Computed values

crystal & space group & case & functional & remark & result \\
\hline
orthorhombic HfWO$_{4}$ & Cmmm & - & r²SCAN & the magnetic order is undecided & largest atomic moment 0.93 μB; magnetisation 0.00 T; lead of parallel spins over the best other order -3 meV per magnetic atom \\
monoclinic SnI$_{2}$Cl$_{2}$ & C2/c & (31$\bar{2}$) surface & r2SCAN+rVV10 & - & surface energy 0.12 J/m2 \\
orthorhombic Ba$_{3}$Ga$_{4}$ & Immm & - & r²SCAN & the magnetic order is undecided & largest atomic moment 0.02 μB; magnetisation 0.02 T; size of the spin polarisation at Fermi level 9 % \\
hexagonal Ta$_{5}$N$_{6}$ & P6$_{3}$/mcm & compare: mixture & BEEF-vdW & - & formation energy in BEEF-vdW -1.036 eV per atom; spread of the formation energy over BEEF-vdW's ensemble 0.210 eV per atom; spread of the energy above the mixture of its competing phases 39 meV per atom; share of the ensemble in which it lies below the mixture of its competing phases 40 % \\
monoclinic Ti$_{4}$TaC$_{4}$ & C2/m & - & r²SCAN & - & bulk modulus 222 GPa \\
Fe13Pt3 & Amm2 & - & r²SCAN & - & largest atomic moment 3.03 μB; magnetisation 2.21 T; size of the spin polarisation at Fermi level 50 %; lead of parallel spins over the best other order 87 meV per magnetic atom \\
fluorite-type nickel disilicide & - & - & the relaxation of a second structure type (r2SCAN) & - & calculated change of the functional's gap to the rutile form 0.00 eV; change of volume to the rutile form 16.6 % \\
orthorhombic Ca$_{2}$AsF & Pmmn & - & r²SCAN & - & magnetic moment 0.00 μB/atom \\